Relaxed structures from a DFT study of the gas-phase oxidative addition Ir(Me-amd)(CO) + SiH2Cl2 → Ir(Me-amd)(SiH2Cl)Cl(CO); Me-amd: N,N'-dimethylacetamidinate

They can include metastable forms and fragments. Learned potentials proposed many of the starting structures.

A free molecule (5 C, 2 Cl, 11 H, 1 Ir, 2 N, 1 O and 1 Si atoms, singlet), relaxed in ωB97X-D3(BJ):
23
pbc="F F F"
Ir -0.81 -1.244 0.621
C -0.732 1.946 1.237
H -0.232 2.844 0.839
H -1.814 2.07 1.09
H -0.533 1.891 2.322
N -0.294 0.756 0.552
C 0.919 0.523 0.061
C 1.995 1.547 -0.129
H 2.762 1.182 -0.823
H 1.573 2.482 -0.524
H 2.477 1.772 0.836
N 1.014 -0.774 -0.208
C 2.119 -1.459 -0.837
H 1.937 -2.539 -0.759
H 3.08 -1.238 -0.342
H 2.205 -1.202 -1.907
C -2.431 -1.347 1.541
O -3.413 -1.393 2.122
Cl -0.572 -3.539 0.54
Si -1.998 -0.774 -1.253
H -2.746 -1.951 -1.745
H -1.092 -0.254 -2.303
Cl -3.414 0.702 -0.932

The reactants' complex (5 C, 2 Cl, 11 H, 1 Ir, 2 N, 1 O and 1 Si atoms, singlet), relaxed in ωB97X-D3(BJ):
23
pbc="F F F"
Ir -1.029 0.605 1.77
C 1.835 0.791 0.66
H 2.312 0.28 1.515
H 2.422 0.591 -0.251
H 1.859 1.873 0.843
N 0.457 0.383 0.475
C 0.111 -0.873 0.102
C 1.017 -1.759 -0.698
H 0.479 -2.613 -1.128
H 1.822 -2.144 -0.052
H 1.482 -1.184 -1.511
N -1.088 -1.131 0.56
C -1.825 -2.361 0.396
H -1.381 -3.026 -0.36
H -2.859 -2.138 0.091
H -1.869 -2.909 1.352
C -0.544 2.177 2.573
O -0.17 3.162 3.04
Cl -1.353 2.651 -3.552
Si -0.586 1.891 -1.796
H 0.601 1.118 -2.201
H -1.669 1.126 -1.17
Cl -0.024 3.49 -0.659
